{"formula": "Nb3Ni–a-HfSiO4 interface", "xc": "r2SCAN", "remark": "a learned potential made the glass; this method failed a lab check: effective work function on HfO₂", "effective work function [eV]": 4.199}
{"formula": "Nb3Ni–a-ZrO2 interface", "xc": "r2SCAN", "remark": "a learned potential made the glass; this method failed a lab check: effective work function on HfO₂", "effective work function [eV]": 4.038}
{"formula": "crystalline NbTi on amorphous ZrO2 with 7 O/nm² between them", "xc": "r2SCAN", "remark": "a learned potential made the glass; this method failed its lab check", "effective work function [eV]": 3.538}
{"formula": "HfSi–a-HfSiO4 interface", "xc": "r2SCAN", "remark": "a learned potential made the glass; this method failed a lab check: effective work function on HfO₂", "effective work function [eV]": 4.002}
{"formula": "crystalline AuMo–a-HfO2 interface, with 4.5 O/nm² at the interface", "xc": "r2SCAN", "remark": "a learned potential made the glass; this method failed its lab check", "effective work function [eV]": 4.827}
{"formula": "La3Nb–a-SiO2 interface", "xc": "r2SCAN", "remark": "a learned potential made the glass", "effective work function [eV]": 3.089, "work function of the parted electrode [eV]": 2.661}
{"formula": "Cr on amorphous HfO2", "xc": "r2SCAN", "remark": "a learned potential made the glass; this method failed a lab check: effective work function on HfO₂", "effective work function [eV]": 3.878}
{"formula": "crystalline Zr3Cd on amorphous Al2O3", "xc": "r2SCAN", "remark": "a learned potential made the glass; this method failed its lab check", "effective work function [eV]": 3.537}
{"formula": "largely disordered Mo3Y on amorphous Al2O3 with 4.5 O/nm² between them", "xc": "r2SCAN", "remark": "a learned potential made the glass; this method failed its lab check", "effective work function [eV]": 3.517}
{"formula": "crystalline Ta3MoN4 on amorphous HfO2 with 4.5 O/nm² between them", "xc": "r2SCAN", "remark": "a learned potential made the glass; this method failed its lab check", "effective work function [eV]": 4.576}
{"formula": "crystalline Hf3AlN4 on amorphous ZrO2", "xc": "r2SCAN", "remark": "a learned potential made the glass; this method failed its lab check", "effective work function [eV]": 4.776}
{"formula": "Co3Fe–a-HfO2 interface", "xc": "r2SCAN", "remark": "a learned potential made the glass; this method failed a lab check: effective work function on HfO₂", "effective work function [eV]": 4.334}
{"formula": "crystalline Ir3Mo–a-HfO2 interface, with 4.5 O/nm² at the interface", "xc": "r2SCAN", "remark": "a learned potential made the glass; this method failed its lab check", "effective work function [eV]": 5.421}
{"formula": "crystalline ScTa–a-Al2O3 interface, with 2 O/nm² at the interface", "xc": "r2SCAN", "remark": "a learned potential made the glass; this method failed its lab check", "effective work function [eV]": 3.544}
{"formula": "Co3Ti on amorphous Al2O3", "xc": "r2SCAN", "remark": "a learned potential made the glass; this method failed a lab check: effective work function on HfO₂", "effective work function [eV]": 4.199}
{"formula": "crystalline MgTa–a-Al2O3 interface", "xc": "r2SCAN", "remark": "a learned potential made the glass; this method failed its lab check", "effective work function [eV]": 3.623}
{"formula": "crystalline IrRu–a-ZrO2 interface, with 2 O/nm² at the interface", "xc": "r2SCAN", "remark": "a learned potential made the glass; this method failed its lab check", "effective work function [eV]": 5.064}
{"formula": "Cu3Ta–a-Al2O3 interface", "xc": "r2SCAN", "remark": "a learned potential made the glass; this method failed a lab check: effective work function on HfO₂", "effective work function [eV]": 4.019}
{"formula": "crystalline Ir3V–a-Al2O3 interface, with 7 O/nm² at the interface", "xc": "r2SCAN", "remark": "a learned potential made the glass; this method failed its lab check", "effective work function [eV]": 6.022}
{"formula": "Hf3Ta–a-ZrO2 interface", "xc": "r2SCAN", "remark": "a learned potential made the glass; this method failed a lab check: effective work function on HfO₂", "effective work function [eV]": 3.683}
{"formula": "crystalline AlTi on amorphous ZrO2 with 2 O/nm² between them", "xc": "r2SCAN", "remark": "a learned potential made the glass; this method failed its lab check", "effective work function [eV]": 3.703}
{"formula": "crystalline CdW–a-HfO2 interface", "xc": "r2SCAN", "remark": "a learned potential made the glass; this method failed its lab check", "effective work function [eV]": 3.839}
{"formula": "Pd3Tl on amorphous HfO2", "xc": "r2SCAN", "remark": "a learned potential made the glass; this method failed a lab check: effective work function on HfO₂", "effective work function [eV]": 4.596}
{"formula": "crystalline TaV on amorphous HfO2 with 4.5 O/nm² between them", "xc": "r2SCAN", "remark": "a learned potential made the glass; this method failed its lab check", "effective work function [eV]": 3.877}